Calculated properties

At the PBE+D3(BJ) level, a sheet of Bi2Se2Te (two layers, parallel, Se over Se) shows an ionization potential (IP) of 5.63 eV.
According to DFT-HSE06, an isolated sheet of SnS2 (double layer, interlayer rotation 180°, S at the Sn top site) has an ionization potential (IP) of 7.33 eV.
At the MS2 level, an isolated sheet of GaInTe2 (double layer, interlayer rotation 180°, Te at the In top site) (remark: doubtful) shows an ionization potential (IP) of 5.27 eV.
At the DFT-PBEsol level, an isolated sheet of Tl2O (double layer, interlayer rotation 180°, Tl over a subsurface Tl site) shows an ionization potential (IP) of 4.86 eV.
According to DFT-HSE06, a sheet of WSTe (two layers, turned 180°, S over a hollow) (remark: doubtful) has an ionization potential (IP) of 3.41 eV.
According to HSE06@PBE, an isolated sheet of WSe2 (bilayer, 180° twist, Se above a hollow site) (remark: doubtful: the step to a band edge, which was taken from another method's bands, may not hold here) has an ionization potential (IP) of 5.24 eV.
According to PBEsol+D3(BJ), an isolated sheet of InS (bilayer, 180° twist, S above a hollow site) has an ionization potential (IP) of 5.98 eV.
According to DFT (LDA), an isolated sheet of SnSSe (2L, θ = 180°, Se atop Se) (remark: doubtful) has an ionization potential (IP) of 6.45 eV.
According to PBEsol+D3(BJ), an isolated sheet of GaInSe2 (parallel-stacked bilayer, Se on top of Ga) (remark: doubtful) has an ionization potential (IP) of 5.25 eV.
At the PBE0@PBE level, an isolated sheet of BiSbSe2Te (double layer, interlayer rotation 180°, Se at the Sb top site) shows an ionization potential (IP) of 5.73 eV.
At the rev-vdW-DF2 level, an isolated sheet of PtS2 (double layer, interlayer rotation 180°, S over a subsurface S site) (remark: doubtful) shows an ionization potential (IP) of 5.85 eV.
According to MS2, an isolated sheet of MoS2 (parallel-stacked bilayer, S on top of S) has an ionization potential (IP) of 5.88 eV.
According to DFT-PBE, an isolated sheet of MoSe2 (bilayer, 180° twist, Se above a hollow site) has an ionization potential (IP) of 5.19 eV.
According to DFT (LDA), an isolated sheet of PbCl2 has an ionization potential (IP) of 7.22 eV.
According to optB86b-vdW, an isolated sheet of BiSbSeTe2 (parallel-stacked bilayer, Te on top of Te) (remark: doubtful) has an ionization potential (IP) of 5.06 eV.
At the rev-vdW-DF2 level, an isolated sheet of BN (double layer, interlayer rotation 180°, N at the B top site) shows an ionization potential (IP) of 6.02 eV.